## Li2BaSbP (space group I4mm, #107)
PET-OMat-S (machine-learned potential) results
lowest zone-center optical phonon frequency (negative if imaginary): 87.46 1/cm